Relaxed structures from a DFT study of Bi on Si's site at the perfect 60° dislocation in Si (Fd-3m)

They can include metastable forms and reference structures, such as a clean host or a free molecule. Learned potentials proposed many of the starting structures, and made any amorphous part.

The defect in the dipole's cell (BiSi575, net moment 1 μB), relaxed in r2SCAN:
576
Lattice="18.2425 -18.9558 -1.0481 21.6862 18.9558 0.6063 0 0 15.3992" pbc="T T T"
Si 23.809 -0.392 -0.187
Si 25.944 0.462 -0.195
Si 17.619 -2.762 -0.063
Si 19.83 -16.201 0.008
Si 22.11 -15.404 0.021
Si 20.045 -6.721 0.049
Si 22.255 -5.924 0.047
Si 15.471 -3.599 0.005
Si 22.09 -3.559 -0.036
Si 24.292 -2.729 -0.02
Si 15.516 -15.413 0.065
Si 15.652 -13.068 0.134
Si 22.271 -13.039 0.07
Si 24.541 -12.285 0.111
Si 17.855 -12.242 0.087
Si 17.893 -9.886 0.105
Si 24.577 -9.897 0.107
Si 20.103 -9.083 0.08
Si 13.497 -6.835 0.144
Si 26.798 -6.702 0.122
Si 15.638 -5.952 0.085
Bi 29.163 -3.259 0.086
Si 11.294 -3.181 0.141
Si 13.54 -9.153 0.174
Si 26.831 -9.115 0.167
Si 29.083 -6.002 0.196
Si 11.34 -9.883 0.341
Si 10.889 -0.933 0.329
Si 31.893 -2.544 0.381
Si 9.125 -6.143 0.481
Si 38.805 -0.426 0.511
Si 32.327 -0.232 0.451
Si 34.584 0.447 0.516
Si 6.91 -6.782 0.603
Si 9.139 -3.857 0.587
Si 34.99 2.768 0.729
Si 4.986 -2.743 0.754
Si 30.798 3.842 0.895
Si 33.028 6.767 0.879
Si 5.432 -0.409 0.967
Si 7.706 0.31 1.036
Si 1.149 0.415 0.972
Si 30.811 6.128 1
Si 8.4 2.618 1.132
Si 28.596 9.868 1.14
Si 29.058 0.904 1.151
Si 28.644 3.155 1.338
Si 10.84 3.285 1.341
Si 10.841 5.738 1.295
Si 26.438 6.818 1.336
Si 13.091 9.047 1.315
Si 26.397 9.137 1.307
Si 24.299 13.071 1.348
Si 17.675 5.91 1.432
Si 24.293 5.945 1.395
Si 13.094 6.623 1.359
Si 19.886 6.709 1.431
Si 19.835 9.072 1.401
Si 15.345 9.851 1.375
Si 22.045 9.881 1.376
Si 15.399 12.244 1.373
Si 22.093 12.24 1.395
Si 17.67 13.015 1.413
Si 24.454 15.423 1.417
Si 15.62 2.722 1.494
Si 22.305 2.753 1.541
Si 17.827 3.545 1.514
Si 24.452 3.594 1.475
Si 17.85 15.38 1.464
Si 20.126 16.189 1.475
Si 13.971 -0.46 1.673
Si 20.531 -0.411 1.725
Si 16.11 0.385 1.661
Si 22.706 0.411 1.734
Si 27.16 -0.242 1.773
Si 18.77 -15.396 1.946
Si 18.746 -3.569 1.878
Si 14.37 -2.81 1.925
Si 20.928 -2.758 1.868
Si 16.539 -16.235 1.97
Si 18.936 -13.037 2.002
Si 21.172 -12.237 1.997
Si 21.218 -9.87 2.006
Si 16.796 -9.098 2.036
Si 23.454 -9.084 2.023
Si 16.734 -6.745 2.011
Si 23.411 -6.703 1.985
Si 18.918 -5.928 1.966
Si 25.646 -5.892 2.029
Si 12.359 -3.909 2.045
Si 25.489 -3.506 1.954
Si 14.582 -12.262 2.067
Si 14.612 -9.925 2.095
Si 27.971 -9.935 2.115
Si 12.433 -6.191 2.122
Si 30.246 -6.673 2.172
Si 32.531 -5.897 2.247
Si 27.661 -2.54 2.163
Si 10.236 -9.164 2.305
Si 32.727 -3.514 2.347
Si 31.187 0.716 2.272
Si 10.227 -6.864 2.366
Si 35.043 -2.765 2.368
Si 35.529 -0.427 2.444
Si 8.121 -2.951 2.547
Si 37.791 0.384 2.458
Si 5.862 -5.961 2.551
Si 5.934 -3.634 2.647
Si 33.969 3.616 2.672
Si 10.842 -0.9 2.774
Si 31.76 2.943 2.762
Si 34.061 5.946 2.775
Si 2.192 -0.395 2.898
Si 4.477 0.408 2.936
Si 8.565 -0.669 2.957
Si 4.956 2.743 2.994
Si 29.718 6.829 2.976
Si 29.697 9.132 3.036
Si 7.3 3.462 3.06
Si 7.419 5.852 3.093
Si 27.552 6.049 3.241
Si 9.707 6.588 3.199
Si 11.97 9.863 3.235
Si 25.307 9.938 3.226
Si 12.147 2.621 3.321
Si 14.286 5.87 3.307
Si 16.519 6.687 3.345
Si 23.187 6.734 3.319
Si 16.483 9.066 3.311
Si 23.134 9.087 3.294
Si 18.72 9.857 3.326
Si 18.774 12.224 3.337
Si 25.341 12.264 3.259
Si 21.012 13.031 3.331
Si 25.548 2.821 3.424
Si 14.394 3.488 3.383
Si 21.171 3.561 3.447
Si 27.647 3.722 3.369
Si 21.005 5.919 3.362
Si 21.193 15.391 3.391
Si 23.433 16.224 3.372
Si 12.686 0.302 3.501
Si 18.989 2.748 3.461
Si 17.216 -0.425 3.629
Si 19.379 0.402 3.622
Si 23.916 -0.385 3.682
Si 26.072 0.518 3.702
Si 22.084 -3.555 3.819
Si 17.627 -2.767 3.794
Si 24.292 -2.737 3.849
Si 19.834 -16.193 3.86
Si 15.479 -15.431 3.901
Si 22.111 -15.391 3.871
Si 22.276 -13.027 3.92
Si 17.846 -12.251 3.935
Si 20.099 -9.086 3.929
Si 20.044 -6.721 3.896
Si 15.637 -5.957 3.941
Si 22.256 -5.922 3.897
Si 15.482 -3.603 3.85
Si 11.216 -3 3.854
Si 15.637 -13.077 3.972
Si 24.547 -12.267 3.958
Si 17.888 -9.891 3.954
Si 24.591 -9.875 3.956
Si 26.847 -9.082 4.017
Si 13.51 -6.874 4.049
Si 26.834 -6.657 3.973
Si 29.083 -5.769 4.035
Si 29.082 -3.314 4.014
Si 13.544 -9.184 4.053
Si 11.338 -9.905 4.197
Si 31.518 -2.633 4.197
Si 32.08 -0.299 4.21
Si 9.134 -6.097 4.318
Si 34.423 0.412 4.327
Si 6.92 -6.755 4.444
Si 9.132 -3.798 4.41
Si 38.822 -0.428 4.371
Si 5.012 -2.745 4.621
Si 34.937 2.736 4.563
Si 33.019 6.743 4.737
Si 1.142 0.425 4.819
Si 30.807 3.787 4.771
Si 5.533 -0.421 4.858
Si 30.804 6.085 4.863
Si 7.877 0.288 4.975
Si 8.432 2.623 4.993
Si 28.599 9.892 4.984
Si 26.426 6.859 5.131
Si 26.394 9.17 5.127
Si 10.854 3.292 5.2
Si 10.847 5.74 5.152
Si 24.292 5.955 5.241
Si 13.099 6.619 5.216
Si 13.095 9.038 5.178
Si 15.345 9.851 5.229
Si 22.046 9.882 5.227
Si 15.397 12.242 5.232
Si 22.095 12.242 5.248
Si 24.305 13.066 5.21
Si 15.609 2.722 5.342
Si 28.72 2.985 5.322
Si 24.44 3.604 5.334
Si 17.672 5.907 5.285
Si 19.884 6.707 5.284
Si 19.835 9.071 5.253
Si 17.669 13.012 5.266
Si 17.866 15.376 5.333
Si 24.47 15.421 5.282
Si 20.136 16.189 5.332
Si 22.297 2.758 5.384
Si 17.823 3.54 5.364
Si 13.838 -0.505 5.495
Si 16.004 0.375 5.496
Si 22.706 0.414 5.549
Si 20.543 -0.412 5.556
Si 18.747 -3.573 5.734
Si 20.926 -2.759 5.721
Si 27.247 -0.312 5.679
Si 16.518 -16.233 5.812
Si 18.759 -15.4 5.794
Si 21.169 -12.239 5.847
Si 23.411 -6.706 5.835
Si 18.925 -5.931 5.817
Si 12.286 -3.74 5.808
Si 25.532 -3.509 5.793
Si 14.371 -2.813 5.761
Si 18.93 -13.04 5.852
Si 14.598 -12.278 5.923
Si 21.216 -9.872 5.856
Si 16.8 -9.097 5.887
Si 23.454 -9.085 5.873
Si 16.742 -6.743 5.861
Si 12.384 -6.065 5.938
Si 25.646 -5.892 5.876
Si 27.779 -2.635 5.873
Si 14.629 -9.952 5.955
Si 27.974 -9.922 5.962
Si 30.229 -6.618 5.987
Si 10.239 -9.145 6.145
Si 32.516 -5.873 6.091
Si 32.645 -3.483 6.13
Si 10.218 -6.843 6.205
Si 34.993 -2.755 6.192
Si 35.475 -0.42 6.249
Si 31.377 0.654 6.224
Si 37.76 0.387 6.286
Si 5.88 -5.956 6.407
Si 8.184 -2.951 6.42
Si 29.097 0.884 6.402
Si 5.98 -3.626 6.511
Si 34.008 3.62 6.535
Si 31.82 2.937 6.634
Si 34.077 5.947 6.63
Si 2.174 -0.391 6.729
Si 4.439 0.421 6.747
Si 4.957 2.75 6.836
Si 29.709 6.85 6.815
Si 8.768 -0.727 6.914
Si 7.301 3.48 6.9
Si 7.42 5.866 6.938
Si 29.7 9.15 6.876
Si 9.708 6.602 7.046
Si 27.576 3.894 7.132
Si 27.503 6.177 7.058
Si 23.139 9.093 7.145
Si 11.962 9.9 7.071
Si 25.326 9.913 7.086
Si 25.36 12.25 7.115
Si 12.15 2.589 7.18
Si 14.391 3.476 7.239
Si 14.284 5.86 7.162
Si 21.013 5.918 7.213
Si 16.516 6.683 7.197
Si 23.194 6.742 7.168
Si 16.481 9.062 7.162
Si 18.718 9.854 7.178
Si 18.77 12.221 7.189
Si 21.008 13.027 7.182
Si 21.19 15.386 7.245
Si 23.422 16.228 7.217
Si 18.991 2.749 7.31
Si 25.559 2.803 7.251
Si 21.174 3.557 7.298
Si 17.213 -0.421 7.443
Si 12.749 0.276 7.425
Si 23.818 -0.398 7.513
Si 19.388 0.402 7.45
Si 25.956 0.451 7.503
Si 17.612 -2.763 7.635
Si 19.83 -16.199 7.708
Si 22.113 -15.4 7.721
Si 20.044 -6.723 7.748
Si 22.254 -5.925 7.746
Si 15.466 -3.6 7.704
Si 22.095 -3.56 7.662
Si 24.303 -2.737 7.679
Si 15.492 -15.433 7.765
Si 15.642 -13.082 7.833
Si 22.277 -13.032 7.77
Si 24.549 -12.27 7.81
Si 17.847 -12.25 7.787
Si 17.89 -9.891 7.805
Si 24.593 -9.876 7.807
Si 20.1 -9.086 7.78
Si 13.496 -6.835 7.843
Si 26.841 -6.652 7.82
Si 15.636 -5.952 7.785
Si 29.097 -3.305 7.833
Si 11.295 -3.181 7.841
Si 13.539 -9.153 7.873
Si 26.849 -9.077 7.866
Si 29.092 -5.761 7.886
Si 11.34 -9.883 8.041
Si 10.889 -0.933 8.03
Si 31.542 -2.631 8.054
Si 32.239 -0.324 8.145
Si 9.125 -6.142 8.181
Si 38.802 -0.425 8.211
Si 34.514 0.397 8.216
Si 6.91 -6.782 8.303
Si 9.14 -3.857 8.287
Si 34.959 2.732 8.428
Si 4.992 -2.743 8.454
Si 30.798 3.842 8.594
Si 33.028 6.767 8.578
Si 5.436 -0.408 8.667
Si 7.709 0.311 8.736
Si 1.149 0.415 8.672
Si 30.812 6.128 8.699
Si 29.049 0.917 8.848
Si 8.402 2.619 8.832
Si 28.596 9.868 8.84
Si 28.642 3.165 9.036
Si 10.841 3.287 9.04
Si 10.842 5.74 8.995
Si 26.438 6.82 9.036
Si 13.087 9.056 9.015
Si 26.397 9.138 9.007
Si 24.301 13.07 9.048
Si 17.676 5.91 9.133
Si 24.291 5.949 9.09
Si 13.093 6.63 9.059
Si 19.887 6.709 9.131
Si 19.837 9.072 9.101
Si 15.342 9.859 9.075
Si 22.046 9.881 9.077
Si 22.094 12.239 9.095
Si 15.389 12.254 9.073
Si 17.663 13.02 9.113
Si 24.462 15.421 9.117
Si 15.621 2.719 9.194
Si 22.305 2.753 9.237
Si 17.827 3.545 9.214
Si 24.45 3.6 9.162
Si 17.834 15.387 9.164
Si 20.118 16.189 9.176
Si 13.971 -0.46 9.373
Si 20.529 -0.411 9.421
Si 27.181 -0.283 9.446
Si 16.11 0.384 9.361
Si 22.704 0.41 9.426
Si 18.766 -15.396 9.644
Si 18.739 -3.57 9.573
Si 25.532 -3.499 9.633
Si 14.369 -2.81 9.625
Si 20.918 -2.759 9.556
Si 16.532 -16.237 9.668
Si 18.934 -13.037 9.7
Si 21.171 -12.236 9.695
Si 21.219 -9.87 9.704
Si 16.794 -9.099 9.735
Si 23.456 -9.081 9.721
Si 16.733 -6.747 9.71
Si 23.414 -6.701 9.682
Si 18.916 -5.93 9.664
Si 25.648 -5.884 9.717
Si 12.358 -3.91 9.746
Si 27.773 -2.604 9.672
Si 14.58 -12.264 9.766
Si 14.611 -9.928 9.794
Si 27.974 -9.926 9.809
Si 30.229 -6.625 9.835
Si 12.433 -6.192 9.821
Si 32.517 -5.883 9.947
Si 10.236 -9.164 10.004
Si 32.642 -3.497 9.987
Si 34.991 -2.761 10.05
Si 31.174 0.712 9.964
Si 10.227 -6.864 10.066
Si 35.513 -0.432 10.135
Si 8.123 -2.951 10.247
Si 37.779 0.383 10.154
Si 5.862 -5.961 10.251
Si 5.936 -3.634 10.348
Si 33.964 3.611 10.369
Si 10.843 -0.9 10.475
Si 31.758 2.936 10.459
Si 34.059 5.942 10.474
Si 2.195 -0.396 10.596
Si 4.479 0.409 10.635
Si 8.566 -0.669 10.657
Si 4.958 2.744 10.693
Si 29.718 6.829 10.675
Si 29.697 9.132 10.736
Si 7.301 3.465 10.758
Si 7.421 5.855 10.791
Si 27.552 6.05 10.942
Si 9.708 6.595 10.896
Si 11.961 9.896 10.921
Si 25.308 9.937 10.926
Si 12.148 2.621 11.02
Si 14.287 5.868 11.002
Si 16.519 6.688 11.044
Si 23.188 6.733 11.018
Si 16.482 9.068 11.008
Si 23.135 9.086 10.994
Si 18.72 9.857 11.025
Si 18.772 12.225 11.034
Si 25.342 12.264 10.959
Si 21.012 13.031 11.03
Si 25.546 2.827 11.102
Si 14.395 3.487 11.081
Si 21.171 3.56 11.144
Si 27.647 3.724 11.069
Si 21.006 5.918 11.062
Si 21.198 15.39 11.084
Si 23.437 16.223 11.068
Si 12.687 0.302 11.201
Si 18.99 2.748 11.159
Si 17.217 -0.426 11.328
Si 19.378 0.401 11.319
Si 23.91 -0.382 11.373
Si 26.064 0.526 11.351
Si 15.482 -3.604 11.55
Si 22.074 -3.556 11.498
Si 17.627 -2.768 11.492
Si 24.277 -2.737 11.504
Si 19.834 -16.193 11.557
Si 15.478 -15.432 11.601
Si 22.111 -15.391 11.569
Si 22.276 -13.027 11.618
Si 17.845 -12.252 11.634
Si 20.099 -9.086 11.627
Si 20.043 -6.722 11.594
Si 15.637 -5.958 11.64
Si 22.254 -5.923 11.591
Si 29.077 -3.314 11.631
Si 11.217 -3.001 11.556
Si 15.636 -13.078 11.671
Si 24.547 -12.267 11.657
Si 17.888 -9.892 11.653
Si 24.591 -9.876 11.654
Si 26.846 -9.082 11.713
Si 13.509 -6.875 11.748
Si 26.833 -6.657 11.663
Si 29.081 -5.768 11.729
Si 13.543 -9.185 11.752
Si 11.337 -9.907 11.896
Si 31.511 -2.631 11.894
Si 32.075 -0.298 11.904
Si 9.134 -6.097 12.018
Si 34.421 0.41 12.024
Si 6.92 -6.755 12.145
Si 9.132 -3.798 12.112
Si 38.822 -0.429 12.061
Si 5.012 -2.745 12.32
Si 34.935 2.735 12.261
Si 33.017 6.74 12.435
Si 1.142 0.425 12.514
Si 30.805 3.783 12.468
Si 5.534 -0.421 12.558
Si 30.802 6.082 12.562
Si 7.877 0.289 12.674
Si 8.433 2.623 12.692
Si 28.599 9.892 12.684
Si 10.847 5.74 12.848
Si 26.426 6.858 12.832
Si 26.394 9.169 12.828
Si 10.854 3.292 12.898
Si 24.294 5.951 12.939
Si 13.099 6.62 12.905
Si 13.094 9.039 12.855
Si 15.344 9.853 12.925
Si 22.046 9.88 12.927
Si 15.394 12.246 12.922
Si 22.095 12.24 12.946
Si 24.305 13.066 12.909
Si 15.61 2.722 13.041
Si 28.72 2.977 13.024
Si 24.442 3.599 13.026
Si 17.673 5.906 12.983
Si 19.885 6.706 12.983
Si 19.835 9.071 12.951
Si 17.667 13.013 12.962
Si 17.862 15.377 12.999
Si 24.47 15.421 12.98
Si 20.133 16.19 13.016
Si 22.297 2.759 13.082
Si 17.824 3.539 13.064
Si 13.84 -0.505 13.196
Si 16.006 0.374 13.196
Si 22.704 0.416 13.244
Si 27.617 -2.561 13.331
Si 20.543 -0.412 13.254
Si 27.208 -0.246 13.338
Si 18.751 -3.572 13.431
Si 20.931 -2.759 13.414
Si 16.525 -16.23 13.509
Si 18.763 -15.399 13.491
Si 18.931 -13.039 13.55
Si 21.169 -12.24 13.546
Si 23.405 -6.71 13.533
Si 18.926 -5.93 13.516
Si 12.287 -3.741 13.509
Si 25.454 -3.521 13.459
Si 14.373 -2.813 13.462
Si 14.599 -12.277 13.622
Si 21.214 -9.873 13.554
Si 16.801 -9.096 13.586
Si 23.451 -9.09 13.57
Si 16.743 -6.742 13.561
Si 12.384 -6.066 13.637
Si 25.64 -5.902 13.565
Si 14.629 -9.951 13.654
Si 27.972 -9.929 13.656
Si 30.245 -6.661 13.656
Si 10.239 -9.146 13.845
Si 32.524 -5.881 13.794
Si 32.712 -3.49 13.785
Si 10.218 -6.844 13.905
Si 35.037 -2.755 13.877
Si 35.492 -0.415 13.941
Si 31.383 0.655 13.919
Si 37.772 0.389 13.981
Si 5.879 -5.956 14.107
Si 8.182 -2.95 14.12
Si 29.1 0.868 14.106
Si 5.978 -3.625 14.212
Si 34.01 3.622 14.234
Si 31.819 2.941 14.333
Si 34.077 5.949 14.329
Si 2.171 -0.391 14.427
Si 4.437 0.42 14.445
Si 4.955 2.749 14.534
Si 29.709 6.849 14.514
Si 8.766 -0.726 14.614
Si 7.3 3.478 14.599
Si 7.418 5.862 14.636
Si 29.7 9.149 14.576
Si 9.707 6.596 14.743
Si 27.577 3.888 14.834
Si 27.504 6.172 14.758
Si 23.14 9.089 14.845
Si 11.97 9.871 14.758
Si 25.325 9.913 14.786
Si 25.359 12.251 14.815
Si 12.15 2.59 14.879
Si 14.391 3.478 14.936
Si 14.283 5.862 14.856
Si 21.013 5.917 14.913
Si 16.515 6.682 14.895
Si 23.196 6.737 14.869
Si 16.48 9.061 14.858
Si 18.717 9.854 14.875
Si 18.771 12.221 14.884
Si 21.007 13.027 14.88
Si 21.184 15.386 14.935
Si 23.417 16.228 14.912
Si 18.993 2.748 15.01
Si 25.554 2.81 14.953
Si 21.176 3.557 14.999
Si 17.215 -0.42 15.144
Si 12.749 0.276 15.124
Si 19.391 0.401 15.151
